compound, symmetry, case, method, remark, result
ZB GaAs, -, "pair made of a gallium-site vacancy and sulfur substituting for arsenic, charge -1, spin 1/2, about Cs symmetry, nucleus: As with 3 Ga at 2.43 to 2.47 Å, with the most spin, mean of 2 alike", DD-PBE0 on HSE06 geometries, the isotropic part lacks core polarization, "isotropic part of the ⁷⁵As hyperfine interaction 324 MHz; b(⁷⁵As) (anisotropic hf term, A∥ = a + 2b) 75.6 MHz"
zinc-blende GeSi, -, "iridium substituting for silicon, ordered host, defect in charge state +1, excluding free-carrier scattering", PBEsol (partly with r2SCAN force constants) + T-matrix and Boltzmann transport, "the same calculation in r2SCAN missed its lab check on dopants that give free carriers; from a small supercell, whose images affect the defect strongly; the real, disordered material conducts heat much less well", defect density threshold for 10% suppression of κph at T = 300 K 8.1e+17 cm⁻³; defect density threshold for 50% suppression of κph at T = 300 K 3.1e+19 cm⁻³
alpha-Al2O3, "R-3c, No. 167", "pair made of an aluminum-site vacancy and hafnium substituting for aluminum, charge -1, spin 1/2, about C1 symmetry, nucleus: Al with 6 O at 1.84 to 1.99 Å, 1.99 Å from the atom with the most spin", DFT-HSE06, the isotropic part lacks core polarization, ²⁷Al principal hyperfine constant Aii (smallest in magnitude) -10.1 MHz; principal ²⁷Al hyperfine coupling of second-largest magnitude -12.9 MHz; largest-magnitude principal component of A(²⁷Al) -13.1 MHz
Janus monolayer NbOClI of NbOI2 type with Cl on top and I on the bottom, -, "PE phase, fixed FE cell", r2SCAN+rVV10, not checked against measurements, energy referenced to the polar configuration 24.13 meV per 8-atom cell
gaseous dmap, -, name: 1-dimethylamino-2-propoxyl radical, B2GP-PLYP-D3(BJ)//ωB97X-D3(BJ), not checked against measurements, adiabatic IP (cation undergoes rearrangement) 4.17 eV
beta-Ga2O3, C2/m, "Al on Ga's site next to Be on Ga's site, charge -1, on the Ga site with 6 O at 1.94 to 2.07 Å and the Ga site with 4 O at 1.84 to 1.87 Å, atom: Al with 6 O at 1.87 to 1.99 Å, part of the defect", DFT-r2SCAN, -, ground-state Bader charge of Al 2.53 e
Al8Mo3 intermetallic, "C2/m, No. 12", "pair made of an aluminum-site vacancy and nitrogen at an interstitial site, Al vacancy on Wyckoff 4i, NN Al at 2.65 Å, β = 101°", RPBE, not checked against measurements, "formation energy relative to the most stable N site in the extreme Al-rich limit, where a native defect has zero formation energy 2.26 eV; formation energy relative to the most stable N site in the extreme Mo-rich limit, where a native defect has zero formation energy 1.13 eV; formation energy above that of the most favorable N site, for chemical potentials at the middle of their allowed range 1.57 eV"
amorphous Ga-Zn-O with Ga:Zn = 2:1, -, "O atom (of a hydroxyl; neighbours Ga at 1.84 Å (which has 4 O), Zn at 1.89 Å (4 O); H at 0.987 Å; 0.99 Å from the defect) at interstitial H (charge +1; as a hydroxyl; nearest metals Zn at 2.4 Å, Ga at 2.5 Å, Ga at 2.8 Å, Ga at 2.8 Å and Ga at 2.9 Å), convolved with a 1 eV broadening function, energies calibrated on the observed peak of ZnO", r2SCAN with a full core hole, such values missed their lab check; a learned potential made the glass; includes a lasting rearrangement of the glass, "rising-edge energy at 0.25 Mb in the O K-edge absorption spectrum 534.30 eV; absorption-weighted mean photon energy ⟨E⟩ at the O K edge from 528 to 548 eV 539.97 eV; energy of the 1st of 2 peaks in the oxygen K-edge X-ray absorption spectrum 537.5 eV; E_peak (O K-edge XAS, 2nd of 2 peaks) 539.3 eV"
stepped Rh(100) surface with a single Fe adatom at a close-packed step, -, -, RPBE, the same calculation in r2SCAN+rVV10 missed its lab check on barriers, "hopping activation energy on the upper side of the step, on the terrace 0.825 eV; diffusion barrier for hopping along the lower step edge 0.622 eV; step-down diffusion barrier via the hopping mechanism, relative to the upper-edge site 1.111 eV; Ehrlich–Schwoebel barrier for hopping (step-descent saddle energy minus terrace saddle energy) 0.407 eV; step-down diffusion barrier via atomic exchange, relative to the upper-edge site 0.929 eV; ΔEES for the exchange mechanism, ETS(descent) − ETS(terrace) 0.224 eV"
melt-quenched amorphous InGaZnO4 (quench rate 3 K/ps), -, nearest metal to an H on metal at an O vacancy holding two H (charge 0), LAK ΔSCF on r2SCAN geometries, not checked against measurements; a learned potential made the glass; some sites include a lasting rearrangement of the glass, "average In 3d binding energy shift for 7 sites occupied by In, with respect to the In average in the defect-free film 0.05 eV; minimum In 3d core-level shift (CLS) across 7 In sites, referenced to the mean In binding energy in the defect-free film -0.31 eV"
V_O–F pair near the Al2SiO5/GaN(0001) heterointerface, -, "Ga-face (0001) GaN/a-Al2SiO5 interface 1, 0.8 Å into the Al2SiO5", DFT-r2SCAN, one site in one model; not checked against measurements, "E_bind of F (isolated-atom reference, positive = stable against loss of the atom), same charge +1 with and without the atom 6.29 eV; BE w.r.t. free F atom (positive = bound, EF at GaN CB edge) 6.12 eV"
monoclinic HfO2, P21/c, "Si on Hf's site next to Si on Hf's site, net spin 1 μB at charge +1 and 0 μB at charge 0", HISS + one-dimensional multiphonon theory with HSE06 coupling, "the host also self-traps holes; from an extrapolated curve; such values missed their lab check badly, and real capture can be far faster", direct MPE hole capture cross section at 300 K (initial charge 0) 2.1e-15 cm²
an O vacancy in amorphous In2O3 (in cells of 150 atoms), -, mean over sites, DFT-r2SCAN, a learned potential made the glass; not checked against measurements, "lowest single-hop vacancy migration barrier, charge +2 0.61 eV"
H–Ge(100)(2×1) with one Ge–H bond per dimer atom, -, "Sn atom (in C6H18N3Sn; bonded to 3 N, and to Ge of the surface) of the adsorbed product of the step Ge-H* + Sn(NMe2)4 → Ge-Sn(NMe2)3* + HNMe2, areal coverage of 0.78 per square nanometer", PBEsol ΔSCF on r2SCAN+rVV10 geometries, not checked against measurements; the product may have lower forms, Sn 3d5/2 BE shift referenced to Sn bonded to 4 N in the free tetrakis(dimethylamino)tin molecule -1.36 eV
dissociation of adsorbed CH3OH into adsorbed CH3O and H on (CH3)3CN-precovered Mo(110) (2.9 (CH3)3CN per nm²), -, slab cell with a surface area of 1.75 nm², r2SCAN+rVV10//rev-vdW-DF2, not checked against measurements, reaction energy for separately adsorbed reactants and products -1.86 eV
the reaction NiCl2* → NiCl* + Cl* on Al/Ni-terminated NiAl(110) precovered with 3.2 CH3CH(CH2)CH3 per nm², -, 0.94 nm² cell, harmonic transition-state theory on RPBE//rev-vdW-DF2, any barrier to entering the layer is left out, "log10 γ (reaction probability per gas-phase collision with the surface, no blocking by the layer, 300 °C) 0.0"
layer of atomic O on the Pd(111) surface, -, 15.1 × 10¹⁴ O atoms/cm², r2SCAN+rVV10 on rescaled rev-vdW-DF2 geometries, "the same calculation in rev-vdW-DF2 missed its lab check on pure metals; metastable, as a structure with a displaced host atom lies over 1 eV lower", "mean adsorption energy per adsorbed O atom with respect to gaseous H2O minus H2, negative = exothermic 2.06 eV"
a-SiO2 with 4.1 surface OH sites per nm², -, "etch step (*O)3SiF + CF4(g) → (*O)2SiF2 + *OCF3 (CF4 breaking the Si-O back bond), Si site with initial bond lengths Si-F 1.58 Å and Si-O 1.60, 1.61, 1.63 Å, breaking the 1.63 Å bond, 1.45 nm² cell", r2SCAN+rVV10, "one patch of a glass that a learned potential made; one site of one small amorphous model; the reference surface relaxed to a lower form; the surface is metastable, as it has a lower form; so low a frequency is only rough", lower bound on the imaginary frequency of the transition state 104 cm⁻¹
diamond cubic Si, Fd-3m, "Ga on Si's site next to interstitial Cr, net spin 4 μB at charge +1 and 5 μB at charge 0", r2SCAN + one-dimensional multiphonon theory with HSE06 coupling, "from an extrapolated curve; other routes probably dominate; such values missed their lab check badly, and real capture can be far faster", direct MPE hole capture cross section at 300 K (initial charge 0) 4.1e-15 cm²
the reaction RuF5* → RuF4* + F* on Al-terminated RuAl(100) precovered with 2.8 CH3CH(CH2)CH3 per nm², -, 1.07 nm² cell, harmonic transition-state theory on RPBE//rev-vdW-DF2, "it may split as it lands; may be too fast, as any rise to the separated fragments isn't counted", log10(kf/s⁻¹) at 200 °C 5.6; log10(kf/s⁻¹) at 300 °C 6.9; log10(kf/s⁻¹) at 400 °C 7.9
bare (10-10) face of AlN, -, "C atom (bonded to 3 H and C; C-C 1.52 Å) of intact adsorbed SiH3(NiPr2), areal coverage of 1.08 per square nanometer", r2SCAN+rVV10, "at best metastable, as a reacted form is lower", C-H bond distance 1.09 Å; z − z(top heavy atom of the adsorbate-free surface) 2.9 Å
zinc-blende AlAs, "F-43m, No. 216", "arsenic-site vacancy, overall spin moment 0 μB when the defect charge is +1, 1 μB when it is 0", HISS, "one charge is never the lowest (negative U); the carrier changes its orbital on the way; from an extrapolated curve; such barriers missed their lab check, and real ones can be far lower", "classical electron capture barrier at charge +1 from the configuration coordinate diagram 0.01 eV; Eb,p (classical, CC diagram, q = 0 before capture) 0.53 eV"
molybdenum silicide (Mo3Si), "Pm-3n, No. 223", "phosphorus at an interstitial site, additional low-energy P_i geometry, neighbours Si ×1 and Mo ×5, nearest pristine-lattice Si site at 1.42 Å", RPBE on rescaled r2SCAN geometries, not checked against measurements, "relative energy above the r2SCAN lowest-energy site, where P has 1 Si and 3 Mo nearest neighbors and host Si atoms are relaxed off their lattice sites, no ZPE -0.01 eV"
amorphous In-Ga-O with In:Ga = 2:1, -, "Ga atom (with a share of the trapped electrons; neighbours O at 1.90, 1.91 and 1.92 Å; nearest metal Ga at 2.55 Å; 1.57 Å from the defect) at an O vacancy (charge 0; the missing O was bonded to 2 In and 2 Ga; nearest metals Ga at 1.6 Å, Ga at 1.7 Å, In at 2.6 Å, In at 2.8 Å and Ga at 3.4 Å)", DFT-r2SCAN, "such values missed their lab check; a learned potential made the glass; includes a lasting rearrangement of the glass; the sign means little, as η is near 1", C_Q (e²qQ/h) of ⁷¹Ga 13.1 MHz; quadrupole asymmetry parameter η 0.97